Computed values

Compound & Space group & System & Functional & Result \\
\hline
Ti2CN & I41/amd & Re migration by the vacancy mechanism, an ordered alloy, on Ti's site, paired with a vacancy of Ti & r2SCAN & net Bader charge of the Re atom in the transition state 1.46 e; local magnetic moment on Re in the transition state 0 μB; transition-state relaxation volume 4.6 Å^3; shortest Re–N separation in the transition-state geometry 1.87 Å; shortest Re–C separation in the transition-state geometry 2.13 Å \\
tetragonal IrO$_2$ & P4$_2$/mnm, no. 136 & rhenium interstitial migration & r2SCAN & net Bader charge of the Re atom in the transition state 1.77 e; local magnetic moment on Re in the transition state 0.52 μB; transition-state relaxation volume 16.2 Å^3; shortest Re–O separation in the transition-state geometry 1.99 Å; shortest Re–Ir separation in the transition-state geometry 2.51 Å \\
hexagonal Ti$_2$AlC & P6$_3$/mmc, no. 194 & vacancy-assisted rhenium migration, substitutional on the Al site, paired with V_Al & r2SCAN & net Bader charge of the Re atom in the transition state -2.48 e; local magnetic moment on Re in the transition state 0.05 μB; transition-state relaxation volume -5.2 Å^3; shortest Re–Al separation in the transition-state geometry 2.57 Å; shortest Re–Ti separation in the transition-state geometry 2.58 Å \\
hexagonal VN & P-6m2, no. 187 & vacancy-assisted rhenium migration, on the V sublattice, in a pair with one V vacancy & r2SCAN & net atomic charge of Re from Bader analysis, lowest-energy state 1.46 e; local magnetic moment on Re in the most stable configuration 0.01 μB; relaxation volume in the lowest-energy state 0.3 Å^3; minimum Re-N distance in the ground state 2.04 Å \\